Simulation summary

| Formula | Space group | Theory | Result |
|---|---|---|---|
| U2PaTl2Se6 | C2/m | r2SCAN+rVV10 | site-projected magnetic moment of Pa 1.08 Bohr magnetons; site-projected magnetic moment of U 2.57 Bohr magnetons |
| Rb2Ni(SO4)2·6H2O Tutton salt | - | r2SCAN+U | site-projected magnetic moment of Ni 1.73 Bohr magnetons |
| Ni4Fe5 | I4/mmm | r2SCAN | site-projected magnetic moment of Ni 0.78 Bohr magnetons |
| C10H10Br6CuN2 | P-1 | r2SCAN+rVV10 | site-projected magnetic moment of Cu 0.51 Bohr magnetons |
| CoSrGe2 | R-3m | r2SCAN | site-projected magnetic moment of Co 1.01 Bohr magnetons |
| Ti3PoCl7 | P3m1 | r2SCAN+U+rVV10 | site-projected magnetic moment of Ti 0.87 Bohr magnetons; site-projected magnetic moment of Po -0.09 Bohr magnetons |
| CuZn4Te4O12Cl2 | P-1 | r2SCAN+U | site-projected magnetic moment of Cu 0.70 Bohr magnetons |
| RuCdF6 | R-3 | r2SCAN | site-projected magnetic moment of Ru 1.18 Bohr magnetons; site-projected magnetic moment of F 0.06 Bohr magnetons |
| FeNi2S4 | Fd-3m | r2SCAN | site-projected magnetic moment of Ni -0.86 Bohr magnetons; site-projected magnetic moment of Fe 3.18 Bohr magnetons |
| NpSrBr6 | R-3 | r2SCAN+U | site-projected magnetic moment of Np 2.99 Bohr magnetons |
| V12CrSi3 | Pmmm | r2SCAN | site-projected magnetic moment of Cr -1.20 Bohr magnetons |
| MnRb2Cl5 | I4mm | r2SCAN+U+rVV10 | site-projected magnetic moment of Mn 3.72 Bohr magnetons |